First-principles data

crystal & space group & system & theory & unit-cell edge length a [angstrom] & lattice constant b [angstrom] & c lattice constant [angstrom] & ρ [g/cm3] & mean nearest-neighbour distance [angstrom] & minimum first-shell distance around Se [angstrom] \\
\hline
Pb6SSeTe4 & Cm & (100)-plane biaxial strain: -3% & HSE06 & 19.92 & 4.364 & 8.817 & 8.286 & 3.020 & 2.935 \\